[HSE06 (partly with r2SCAN force constants) + T-matrix and Boltzmann transport] zincite (zinc(II) oxide), Cr-on-Zn substitution, charge +2, 2 unpaired electrons, no free-carrier scattering, 1e20 defects/cm³, averaged over directions (remark: the same calculation in r2SCAN missed its lab check on dopants that give free carriers; the defect's scattering is probably a little low; leaves out scattering by the defect's spin or reorientation): lattice thermal conductivity (T = 300 K, boundary mean free path Λb = 20 nm) = 9.02 W/mK, lattice thermal conductivity (T = 300 K, boundary mean free path Λb = 100 nm) = 16.9 W/mK, lattice thermal conductivity (T = 300 K, boundary mean free path Λb = 1000 nm) = 28.5 W/mK
[r2SCAN + T-matrix and Boltzmann transport] rutile stannic oxide [P4_2/mnm, no. 136], La-on-Sn substitution, charge -1, no free-carrier scattering, 1e20 defects/cm³, averaged over directions (remark: this method missed its lab check on dopants that give free carriers; the defect's scattering is probably a little low): lattice thermal conductivity (T = 300 K, boundary mean free path Λb = 20 nm) = 9.58 W/mK, lattice thermal conductivity (T = 300 K, boundary mean free path Λb = 100 nm) = 16.3 W/mK, lattice thermal conductivity (T = 300 K, boundary mean free path Λb = 1000 nm) = 23.9 W/mK
[PBEsol (partly with r2SCAN force constants) + T-matrix and Boltzmann transport] c-boron nitride, Cr in an interstitial position, neutral (remark: the same calculation in r2SCAN missed its lab check; may not be converged in the phonon mesh; rough, as it's largely extrapolated to long waves; from a small supercell, whose images affect the defect strongly; rough, as a distortion around the defect is nearly unstable): lattice part of the thermal conductivity at 300 K with 1 × 10²¹ defects per cm³ = 35.4 W/mK
[PBEsol (partly with r2SCAN force constants) + T-matrix and Boltzmann transport] monoclinic hafnia [P2_1/c, no. 14], Au-on-Hf substitution, charge -3, Au relaxed off the site, like an interstitial beside a vacancy, no free-carrier scattering, 1e20 defects/cm³, averaged over directions (remark: the same calculation in r2SCAN missed its lab check on dopants that give free carriers; the defect's scattering is probably a little low; the host's anharmonic force constants fit less well than usual): lattice thermal conductivity κL at 300 K including only the force-constant perturbation of the defect = 8.01 W/mK
[r2SCAN + T-matrix and Boltzmann transport] wurtzite gallium(III) nitride, Si-on-N substitution, neutral, 1 unpaired electron, 1e20 defects/cm³, averaged over directions (remark: this method missed its lab check; leaves out scattering by the defect's spin or reorientation; the change in the bonds probably reaches beyond the atoms calculated): lattice thermal conductivity (T = 300 K, boundary mean free path Λb = 20 nm) = 14.6 W/mK, lattice thermal conductivity (T = 300 K, boundary mean free path Λb = 100 nm) = 29.0 W/mK, lattice thermal conductivity (T = 300 K, boundary mean free path Λb = 1000 nm) = 47.6 W/mK
[r2SCAN + T-matrix and Boltzmann transport] cubic boron arsenide, Co in an interstitial position, charge +1, 2 unpaired electrons, no free-carrier scattering (remark: this method missed its lab check on dopants that give free carriers; leaves out scattering by the defect's spin or reorientation): κ_lat(300 K) at a defect concentration of 1×10¹⁷ cm⁻³ = 1420 W/mK, lattice thermal conductivity at 300 K for a defect concentration of 1 × 10¹⁸ cm⁻³ = 1150 W/mK, lattice thermal conductivity κl (300 K, 1e19 defects/cm³) = 499 W/mK, lattice thermal conductivity at 300 K for a defect concentration of 1 × 10²⁰ cm⁻³ = 151 W/mK, lattice part of the thermal conductivity at 300 K with 1 × 10²¹ defects per cm³ = 61.4 W/mK
[HSE06 (partly with r2SCAN force constants) + T-matrix and Boltzmann transport] zinc-blende InP [F-43m], Cl on P's site, neutral, Cl relaxed off the site, like an interstitial beside a vacancy, 1e20 defects/cm³ (remark: the same calculation in r2SCAN missed its lab check; rough, as an atom is too loosely held to be harmonic): lattice thermal conductivity (T = 300 K, boundary mean free path Λb = 20 nm) = 3.09 W/mK, lattice thermal conductivity (T = 300 K, boundary mean free path Λb = 100 nm) = 5.34 W/mK, lattice thermal conductivity (T = 300 K, boundary mean free path Λb = 1000 nm) = 7.82 W/mK
[PBEsol (partly with r2SCAN force constants) + T-matrix and Boltzmann transport] sphalerite zinc(II) selenide, Sb-on-Zn substitution, charge +1, no free-carrier scattering, 1e20 defects/cm³ (remark: the same calculation in r2SCAN missed its lab check on dopants that give free carriers; the defect's scattering is probably a little low; from a small supercell, whose images affect the defect strongly): lattice thermal conductivity (T = 300 K, boundary mean free path Λb = 20 nm) = 3.01 W/mK, lattice thermal conductivity (T = 300 K, boundary mean free path Λb = 100 nm) = 5.02 W/mK, lattice thermal conductivity (T = 300 K, boundary mean free path Λb = 1000 nm) = 7.22 W/mK
[HSE06 (partly with r2SCAN force constants) + T-matrix and Boltzmann transport] zinc-blende ZnTe, B-on-Zn substitution, charge +1, no free-carrier scattering (remark: the same calculation in r2SCAN missed its lab check on dopants that give free carriers; the defect's scattering is probably a little low): κ_lat(300 K) at a defect concentration of 1×10¹⁷ cm⁻³ = 17.9 W/mK, lattice thermal conductivity at 300 K for a defect concentration of 1 × 10¹⁸ cm⁻³ = 17.9 W/mK, lattice thermal conductivity κl (300 K, 1e19 defects/cm³) = 17.3 W/mK, lattice thermal conductivity at 300 K for a defect concentration of 1 × 10²⁰ cm⁻³ = 13.8 W/mK, lattice part of the thermal conductivity at 300 K with 1 × 10²¹ defects per cm³ = 6.61 W/mK
[PBEsol (partly with r2SCAN force constants) + T-matrix and Boltzmann transport] alpha-gallium(III) oxide, Ni in an interstitial position, charge +2, 2 unpaired electrons, no free-carrier scattering, averaged over directions (remark: the same calculation in r2SCAN missed its lab check on dopants that give free carriers; the defect's scattering is probably a little low; leaves out scattering by the defect's spin or reorientation): κ_lat(300 K) at a defect concentration of 1×10¹⁷ cm⁻³ = 15.2 W/mK, lattice thermal conductivity at 300 K for a defect concentration of 1 × 10¹⁸ cm⁻³ = 15.2 W/mK, lattice thermal conductivity κl (300 K, 1e19 defects/cm³) = 14.8 W/mK, lattice thermal conductivity at 300 K for a defect concentration of 1 × 10²⁰ cm⁻³ = 12.4 W/mK, lattice part of the thermal conductivity at 300 K with 1 × 10²¹ defects per cm³ = 6.90 W/mK
[PBEsol (partly with r2SCAN force constants) + T-matrix and Boltzmann transport] 4H-SiC [P63mc], Ta on C's site, 4H polytype, quasi-cubic (k) C site, charge +3, Ta relaxed off the site, like an interstitial beside a vacancy, no free-carrier scattering, 1e20 defects/cm³, averaged over directions (remark: the same calculation in r2SCAN missed its lab check on dopants that give free carriers; the defect's scattering is probably a little low; from a small supercell, whose images affect the defect strongly): lattice thermal conductivity (T = 300 K, boundary mean free path Λb = 20 nm) = 18.6 W/mK, lattice thermal conductivity (T = 300 K, boundary mean free path Λb = 100 nm) = 30.7 W/mK, lattice thermal conductivity (T = 300 K, boundary mean free path Λb = 1000 nm) = 42.5 W/mK
[HSE06 (partly with r2SCAN force constants) + T-matrix and Boltzmann transport] wurtzite BeO [P63mc], interstitial B, charge +3, no free-carrier scattering, 1e20 defects/cm³, averaged over directions (remark: the same calculation in r2SCAN missed its lab check on dopants that give free carriers; the defect's scattering is probably a little low): lattice thermal conductivity (T = 300 K, boundary mean free path Λb = 20 nm) = 38.7 W/mK, lattice thermal conductivity (T = 300 K, boundary mean free path Λb = 100 nm) = 75.0 W/mK, lattice thermal conductivity (T = 300 K, boundary mean free path Λb = 1000 nm) = 118 W/mK
[r2SCAN + T-matrix and Boltzmann transport] cubic boron phosphide, W-on-B substitution, neutral, 1 unpaired electron, 1e20 defects/cm³ (remark: this method missed its lab check; leaves out scattering by the defect's spin or reorientation; rough, as its electronic state depends on the k-points; the force constants are rough; sensitive to a small gap between the defect's levels): lattice thermal conductivity (T = 300 K, boundary mean free path Λb = 20 nm) = 24.7 W/mK, lattice thermal conductivity (T = 300 K, boundary mean free path Λb = 100 nm) = 49.6 W/mK, lattice thermal conductivity (T = 300 K, boundary mean free path Λb = 1000 nm) = 71.5 W/mK
[HSE06 (partly with r2SCAN force constants) + T-matrix and Boltzmann transport] ZnInGaO4 [R3m], Be on Ga's site, ordered model, charge +1, no free-carrier scattering, averaged over directions (remark: the same calculation in r2SCAN missed its lab check on dopants that give free carriers; the defect's scattering is probably a little low; the real, disordered material conducts heat much less well): κ_lat(300 K) at a defect concentration of 1×10¹⁷ cm⁻³ = 24.6 W/mK, lattice thermal conductivity at 300 K for a defect concentration of 1 × 10¹⁸ cm⁻³ = 24.5 W/mK, lattice thermal conductivity κl (300 K, 1e19 defects/cm³) = 23.4 W/mK, lattice thermal conductivity at 300 K for a defect concentration of 1 × 10²⁰ cm⁻³ = 18.4 W/mK, lattice part of the thermal conductivity at 300 K with 1 × 10²¹ defects per cm³ = 10.6 W/mK
[PBEsol (partly with r2SCAN force constants) + T-matrix and Boltzmann transport] ZB indium(III) arsenide, Mo-on-In substitution, charge +1, 2 unpaired electrons, no free-carrier scattering (remark: the same calculation in r2SCAN missed its lab check on dopants that give free carriers; the defect's scattering is probably a little low; leaves out scattering by the defect's spin or reorientation; the host's gap nearly or wholly closes in this functional): κ_lat(300 K) at a defect concentration of 1×10¹⁷ cm⁻³ = 20.8 W/mK, lattice thermal conductivity at 300 K for a defect concentration of 1 × 10¹⁸ cm⁻³ = 20.7 W/mK, lattice thermal conductivity κl (300 K, 1e19 defects/cm³) = 19.7 W/mK, lattice thermal conductivity at 300 K for a defect concentration of 1 × 10²⁰ cm⁻³ = 14.6 W/mK, lattice part of the thermal conductivity at 300 K with 1 × 10²¹ defects per cm³ = 7.71 W/mK
[HSE06 (partly with r2SCAN force constants) + T-matrix and Boltzmann transport] β-silicon nitride [P6_3/m, no. 176], Hf-on-Si substitution, charge -2, no free-carrier scattering, 1e20 defects/cm³, averaged over directions (remark: the same calculation in r2SCAN missed its lab check on dopants that give free carriers; this method makes the pure crystal's conductivity far too high): LTC at 300 K with the defect modelled solely by its mass difference ΔM = 69.1 W/mK
[HSE06 (partly with r2SCAN force constants) + T-matrix and Boltzmann transport] diamond (carbon), Fe in an interstitial position, charge +2, no free-carrier scattering, 1e20 defects/cm³ (remark: the same calculation in r2SCAN missed its lab check on dopants that give free carriers; from a small supercell, whose images affect the defect strongly): lattice thermal conductivity (T = 300 K, boundary mean free path Λb = 20 nm) = 55.8 W/mK, lattice thermal conductivity (T = 300 K, boundary mean free path Λb = 100 nm) = 122 W/mK, lattice thermal conductivity (T = 300 K, boundary mean free path Λb = 1000 nm) = 182 W/mK
[r2SCAN + T-matrix and Boltzmann transport] diamond-cubic germanium, Co in an interstitial position, charge +1, 2 unpaired electrons, no free-carrier scattering, 1e20 defects/cm³ (remark: this method missed its lab check on dopants that give free carriers; leaves out scattering by the defect's spin or reorientation): lattice thermal conductivity (T = 300 K, boundary mean free path Λb = 20 nm) = 7.34 W/mK, lattice thermal conductivity (T = 300 K, boundary mean free path Λb = 100 nm) = 15.1 W/mK, lattice thermal conductivity (T = 300 K, boundary mean free path Λb = 1000 nm) = 26.8 W/mK